formula	symmetry	system	theory	remark	result	observed
a-Ta2O5 with an OH site density of 4.7 sites/nm²	-	reaction O-[C5H13O2Si]* + MoO2Cl2 → O-MoO2Cl* + [C5H13O2Si]Cl at a full inhibitor layer of trimethoxy(propyl)silane (bound by Si(nPr)(OMe)3 + H* → SiC5H13O2* + CH4O; 1.6 per nm²), less one molecule per cell,, lateral cell area 1.27 nm², under 10 Pa of gas	transition-state theory on ωB97M-V//r2SCAN+rVV10	not checked against measurements; an unconfirmed saddle; one patch of a glass that a learned potential made; the separated products may be too high; the slab has a lower form; with estimated vibrations	log10 of the net rate per site in s⁻¹, ignoring competing reactions (250 °C) -8.0; log10 of the net rate per site in s⁻¹, ignoring competing reactions (400 °C) -6.4; log10 of the net rate per site in s⁻¹, ignoring competing reactions (550 °C) -5.3	-
amorphous Ga-Zn oxide (Ga:Zn = 1:1)	-	Zn atom (neighbours O at 1.95, 1.97, 2.00 and 2.04 Å; nearest metal Ga at 2.97 Å; 2.4 Å from the defect) at an O vacancy holding one H (charge 0; as H on metal; the missing O was bonded to 2 Ga and 1 Zn; nearest metals Zn at 1.8 Å, Ga at 1.9 Å, Zn at 2.5 Å, Ga at 2.8 Å and Ga at 3.3 Å)	HSE06 on r2SCAN geometries	not checked against measurements; a learned potential made the glass; the isotropic part lacks core polarization; this form is never the stable one in HSE06	isotropic ⁶⁷Zn hyperfine coupling 11.2 MHz; principal ⁶⁷Zn hyperfine value (smallest in size) 10.6 MHz; principal ⁶⁷Zn hyperfine value (middle in size) 10.8 MHz; principal ⁶⁷Zn hyperfine value (largest in size) 12.3 MHz	-
(01-12) GaF3 at the fivefold site	-	ligand transfer F* + SiHCl(CH3)2 → Cl* + SiHF(CH3)2, which hands Cl to a top Ga atom (originally bonded to 5 F), simulation cell with a 2.01 nm² cross-section parallel to the surface	r2SCAN+rVV10	this method missed its lab check on barriers	activation barrier (from the adsorbed state) 0.49 eV; transition-state energy (relative to the separated reactants) -0.68 eV; reverse barrier (from the adsorbed products) 0.72 eV	-
Ni-doped tetragonal (P42/nmc) Hf0.5Zr0.5O2 with Ni on 9.38% of cation sites and compensating vacancies on 4.69% of O sites	-	fully relaxed Zr15Hf14Ni3O61 supercell, one special quasi-random structure	HSE06	not checked against measurements; the tetragonal cell is distorted, and is tetragonal only on average	mean optical permittivity 4.50	-
CH3NH* → CH3* + NH* on Si-terminated CoSi2(111)	-	-	harmonic transition-state theory on r2SCAN+rVV10//rev-vdW-DF2	the same calculation in rev-vdW-DF2 missed its lab check on barriers	log10 of the forward rate constant in s⁻¹ (200 °C) -13.6; log10 of the forward rate constant in s⁻¹ (300 °C) -8.8; log10 of the forward rate constant in s⁻¹ (400 °C) -5.4; log10 of the backward rate constant in s⁻¹ (300 °C, per site at unit coverages) -5.4	-
germanium vacancy close to the interface between SiO2 and Si0.75Ge0.25(001) strained to the Si lattice constant	-	depth in Si0.75Ge0.25 = 6.3 Å relative to interface 1, first-shell neighbours 1×Ge, 3×Si	HSE06	one site in one model; shallow levels aren't counted; a nearby site is lower; a lower state of another sort isn't counted	stable charge with the Fermi level at the VBM of Si0.75Ge0.25 0.00 e; stable charge with the Fermi level at the CBM of Si0.75Ge0.25 -2 e	-
BF3 on an a-HfO2 surface with an OH density of 6.7 nm⁻²	-	intact molecule, surface coverage 0.84 nm^-2	r2SCAN+rVV10	one small patch, and a learned potential made the glass; a bond of the surface opens	deformation energy of the surface 1.02 eV; deformation energy of the adsorbate 2.29 eV; interaction energy of the deformed adsorbate and surface -5.31 eV; nonlocal dispersion term of the adsorption energy -0.22 eV; zero-point energy change on adsorption 0.03 eV; highest harmonic wavenumber of the adsorbate 1145 cm-1	-
gas-phase reaction B(NH2)2(NMe2) → B(NH2)2 + NMe2	-	-	a collision-limit estimate on r2SCAN-D4//PBE0-D3(BJ)	not checked against measurements	log10 of an upper bound on the high-pressure rate constant in s⁻¹ (200 °C) -27.7; log10 of an upper bound on the high-pressure rate constant in s⁻¹ (300 °C) -19.5; log10 of an upper bound on the high-pressure rate constant in s⁻¹ (400 °C) -13.8	-
TaN(10-11) surface reaction NH3* → NH2* + H* (ε phase, N-terminated slab)	-	-	harmonic transition-state theory on optB88-vdW//rev-vdW-DF2	the same calculation in rev-vdW-DF2 missed its lab check on barriers	log10 of the forward rate constant in s⁻¹ (200 °C) 4.7; log10 of the forward rate constant in s⁻¹ (300 °C) 6.0; log10 of the forward rate constant in s⁻¹ (400 °C) 6.9; log10 of the backward rate constant in s⁻¹ (300 °C, per site at unit coverages) -5.1; log10 of the reaction probability per collision from the gas (300 °C) 0.0	-
amorphous InGaZnO4 (a-InGaZnO4)	-	O atom (bonded to 1 In, 1 Ga and 2 Zn; 3.23 Å from the defect) at interstitial H (charge +1; as a hydroxyl; nearest metals Ga at 2.4 Å, Zn at 2.5 Å, Zn at 2.7 Å, Zn at 2.8 Å and Ga at 2.9 Å)	r²SCAN	such values missed their lab check; a learned potential made the glass; includes a lasting rearrangement of the glass	quadrupole coupling C_Q of ¹⁷O -3.13 MHz; field-gradient asymmetry η 0.39	-
LaSi2 (lanthanum disilicide)	I41/amd	0.2 at.% Si-rich	PBEsol + transition-state theory with r2SCAN vibrations	the same calculation in r2SCAN missed its lab check on diffusion in compounds; leaves out a mechanism that could be faster; a lower path may exist	Arrhenius activation energy at 300 °C of the net-transport (not tracer) diffusivity of La (in the basal plane) 3.50 eV; log10 of the net-transport (not tracer) diffusivity of La in cm²/s at 100 °C (in the basal plane) -49.8; log10 of the net-transport (not tracer) diffusivity of La in cm²/s at 300 °C (in the basal plane) -33.3; log10 of the net-transport (not tracer) diffusivity of La in cm²/s at 400 °C (in the basal plane) -28.7	-
calcium nickel phosphide CaNi2P2	I4/mmm	orientation-averaged, single crystal, diffuse surface scattering (p = 0)	RPBE + a Boltzmann size-effect model	not checked against measurements; its bulk resistivity comes from a calculation that missed its lab check	square-wire resistivity at 295 K (5 nm wide) 42.6 μΩ cm; square-wire resistivity at 295 K (10 nm wide) 29.4 μΩ cm; square-wire resistivity at 295 K (20 nm wide) 22.6 μΩ cm; square-wire resistivity at 295 K (50 nm wide) 18.6 μΩ cm	-
hydrogenated amorphous silicon carbide (SiC:H) with 42% H (modelled as Si40C44H60)	-	reaction Si-Si + NH3 → Si-NH2 + H-Si of one molecule with one Si-Si bond, at one 2.39 Å bond picked for a low product, with the attacked Si bonded to 1 H, 2 C and 1 Si, and the leaving Si to 2 C and 2 Si at angles of 95°, 115° and 130° to the bond	r2SCAN on r2SCAN+rVV10 geometries	not checked against measurements; the glass is a bond-switching model; other bonds change too	energy of the molecule beside the bond before it reacts (relative to the free gas and the empty glass) 0.15 eV	-
gaseous W(OMe)3	-	name: trimethoxotungsten	ωB97M-V//ωB97X-D3(BJ)	-	W 5d share of the orbital emptied by vertical ionization 60 %; W 6s share of the orbital emptied by vertical ionization 37 %; root-mean-square radius of the orbital emptied by vertical ionization 1.6 Å	-
3C-silicon carbide	F-43m	point defect Fe_C, 1 × 10²⁰ defects per cm³ in the +2 charge state, 2 unpaired spins each, iron displaced to an interstitial-like position next to its vacated site, excluding scattering by free carriers	PBEsol (partly with r2SCAN force constants) + T-matrix and Boltzmann transport	the same calculation in r2SCAN missed its lab check on dopants that give free carriers; leaves out scattering by the defect's spin or reorientation; may not be converged in the phonon mesh; from a small supercell, whose images affect the defect strongly; rough, as it relaxed to another structure than r2SCAN's; that move may be an artifact of one k-point; rough, as its distortion may be an artifact of one k-point; sensitive to a small gap between the defect's levels	lattice thermal conductivity at 300 K (with only the defect's mass change) 258 W/(m K)	-
Al0.67Sc0.33N:Zn (rock salt, 18.8 cation% Zn, 6.25% of N sites vacant for charge compensation)	-	fully relaxed Al23Sc16Zn9N45 supercell, one special quasi-random structure	PBEsol	the same calculation in r2SCAN+rVV10 missed its lab check	energy relative to the wurtzite phase 1.9 meV per formula unit	-
isolated neutral Sc–Sb diatomic system	-	lowest-energy state found, classical scattering from the repulsive branch, as a function of c.m. collision energy	scalar-relativistic ωB97M-V	not checked against measurements	momentum-transfer cross section (at 100 eV) 4.77 Å²; momentum-transfer cross section (at 300 eV) 2.84 Å²; momentum-transfer cross section (at 1000 eV) 1.45 Å²; momentum-transfer cross section (at 3000 eV) 0.729 Å²	-
the gas-phase dissociative electron attachment e⁻ + AlH(iPr) → AlH + iPr⁻	-	-	r2SCAN-D4//ωB97X-D3(BJ)	not checked against measurements	thermochemical threshold energy at 0 K 2.03 eV	-
perovskite-phase SrTiO3 with Ba occupying 4 of the Sr sites in 8 formula units	-	one quasi-random cell, (001) film at -3% biaxial strain, space group P42mc, pseudocubic axes a ≤ b	PBEsol	not checked against measurements; for one orientation of the dopants; omits the quantum motion that keeps real SrTiO3 non-polar; includes local shifts around the defects	mean polar displacement of Ti along a 0.000 Å; mean polar displacement of Ti along b 0.000 Å; mean polar displacement of Ti along c 0.245 Å	-
Fe–I bond in gas-phase FeI	-	-	ωB97M-V//ωB97X-D3(BJ)	not checked against measurements; includes a large, rough spin-orbit shift; a ground state's spin is unsure	bond dissociation energy at 0 K 1.94 eV	-
silicon vacancy close to the Si(001)/HfO2 interface	-	0.3 Å into the Si from interface 1, the upper (001) face of Si against HfO2, at a site bonded to 2 O + 2 Si	HSE06	one site in one model; one charge is only metastable; includes a wider rearrangement of the stack; not converged with the cell's size; this method missed its lab check; includes rebonding	vertical level above valence band of Si (charge -3 to -2) 1.19 eV; relaxation energy after the vertical transition (charge -3 to -2) 0.38 eV; mass-weighted displacement ΔQ between the charge states (-2/-3) 14.7 amu^½ Å	-
the reaction CH3CH2CH2CH* → CH3CH2CH2C* + H* on Al-terminated RuAl(100)	-	-	harmonic transition-state theory on RPBE//rev-vdW-DF2	-	log10 of the forward rate constant in s⁻¹ (200 °C) -4.1; log10 of the forward rate constant in s⁻¹ (300 °C) -1.1; log10 of the forward rate constant in s⁻¹ (400 °C) 1.0; log10 of the backward rate constant in s⁻¹ (300 °C, per site at unit coverages) 5.4	-
aqueous cleavage of the In-O bond of In(OH)2(H2O)-OSn(OH)3 (a cluster model of an oxide of In, Ga, Zn or Sn, such as IGZO or ITO) by HCl	-	with 3 extra waters treated explicitly, 1 mol L⁻¹ preassembled etchant, metal first coordinates the incoming group	ωB97M-V/SMD//B3LYP-D4	this method missed its lab check; includes the metal's uptake of water; the metal may hold too few waters; forms with a further bridge, which can be much lower, were left out	Gibbs energy of the reactant complex relative to the separated reactants (25 °C) -130.4 kJ/mol; Gibbs energy of the first transition state relative to the separated reactants (In-Cl forms, 25 °C) -96.0 kJ/mol; Gibbs energy of the intermediate relative to the separated reactants (with the bond whole and a new group other than water on the metal, 25 °C) -152.6 kJ/mol; Gibbs energy of the second transition state relative to the separated reactants (In-O breaks, 25 °C) -106.0 kJ/mol; Gibbs energy of the product complex relative to the separated reactants (25 °C) -108.3 kJ/mol	-
dissociation of CHC* into C2* and H* on the Si-terminated HfSi(210) surface (lattice parameters b < c < a)	-	-	harmonic transition-state theory on r2SCAN+rVV10//rev-vdW-DF2	the same calculation in rev-vdW-DF2 missed its lab check on barriers	log10 of the forward rate constant in s⁻¹ (200 °C) 2.7; log10 of the forward rate constant in s⁻¹ (300 °C) 4.5; log10 of the forward rate constant in s⁻¹ (400 °C) 5.9; log10 of the backward rate constant in s⁻¹ (300 °C, per site at unit coverages) 5.7	-
dissociative ionization of gas-phase WFCl2 by electron impact to give WCl2⁺ + F + 2e⁻	-	-	r2SCAN-D4//ωB97X-D3(BJ)	not checked against measurements	thermochemical threshold energy at 0 K 13.73 eV	-
PtSi	Pnma	(101) surface, outer planes as cut: Si/Si/Si/Si at depths of 0.0/0.7/1.5/2.2 Å, axes: 5.7 × 3.6 × 6.0 Å	r2SCAN+rVV10//rev-vdW-DF2	not checked against measurements	work function 5.01 eV	PtSi (Pnma): work function 5.4 eV (300 K)
wurtzite beryllium oxide	P63mc	point defect Mg_Be, defects of charge -2 at 1 × 10²⁰ cm⁻³, no scattering by free electrons or holes	HSE06 (partly with r2SCAN force constants) + T-matrix and Boltzmann transport	the same calculation in r2SCAN missed its lab check on dopants that give free carriers; the defect's scattering is probably a little low	mean phonon-defect scattering rate (3 THz) 120 ns⁻¹; mean phonon-defect scattering rate (4 THz) 420 ns⁻¹; mean phonon-defect scattering rate (6 THz) 160 ns⁻¹; mean phonon-defect scattering rate (8 THz) 290 ns⁻¹; mean phonon-defect scattering rate (12 THz) 230 ns⁻¹; mean phonon-defect scattering rate (16 THz) 250 ns⁻¹	-
amorphous 2:1:1 indium-gallium-zinc oxide	-	O atom (bonded to 4 In; 3.64 Å from the defect) at an O vacancy (charge 0; the missing O was bonded to 1 In and 2 Ga; nearest metals Ga at 1.6 Å, Ga at 1.6 Å, In at 2.1 Å, Zn at 3.2 Å and In at 3.2 Å)	r²SCAN	not checked against measurements; a learned potential made the glass; with the core hole its sign may differ	initial-state O 1s binding-energy shift (relative to its element's mean in the defect-free film) 0.05 eV; initial-state O 1s binding-energy shift (relative to the same atom without the defect) -0.03 eV	-
Si(100)-(2×1):F with F–Si–Si–F dimers	-	C atom (in CH3; bonded to 3 H, and to Si of the surface) of reacted AlMe2Cl (split into CH3AlClF (with F from the slab, on F) and CH3 (on Si)), 0.85 nm⁻² coverage	r2SCAN ΔSCF on r2SCAN+rVV10 geometries	not checked against measurements; other products may be lower	core-level C 1s binding-energy shift (relative to C bonded to 3 H and Al in gaseous AlMe2Cl) 0.05 eV; initial-state part of the C 1s shift (relative to C bonded to 3 H and Al in gaseous AlMe2Cl) 1.94 eV; final-state (screening) part of the C 1s shift (relative to C bonded to 3 H and Al in gaseous AlMe2Cl) -1.89 eV	-
acidic hydrolysis of Si(OSiH3)3-NHSiH3 (a SiON cluster model) at the Si-N bond by H3O⁺ in aqueous solution	-	3 extra explicit H2O, [etchant] = 1 M, associative alternative to the lowest pathway found	ωB97M-V/SMD//B3LYP-D4	this method missed its lab check; ωB97M-V's Si-N barriers are far below those from measured etch rates	Gibbs energy barrier at 25 °C (largest rise from the reactants or any minimum reached first) 53.1 kJ/mol	-
first transition state in the aqueous cleavage of the Si-O bond of SiF3-OSi(CH3)3 (a cluster model of a silylated oxide or low-k film) by water	-	3 further explicit waters, in pure water, associative path; at this point: 2 Si-O bonds form	ωB97M-V/SMD//B3LYP-D4	-	Si-O Wiberg bond order (bond to the leaving group) 0.69; intrinsic atomic orbital charge on the central Si 2.03 e; intrinsic atomic orbital charge on the leaving O -0.99 e	-
α-cristobalite SiO2(101) terminated by 4.9 non-geminal single silanol groups per nm²	-	reaction O-SiPh(OMe)2* + H → O-SiPh(OMe)* + MeOH (ligand's removal by a hydrogen atom; following O-H* + SiPh(OMe)3 → O-SiPh(OMe)2* + MeOH; the grafted Si is bonded to one O of the surface), cell cross-section 1.63 nm² parallel to the surface	ωB97M-V//r2SCAN+rVV10	not checked against measurements	reaction energy (from the separated reactants to the separated products) 1.18 eV	-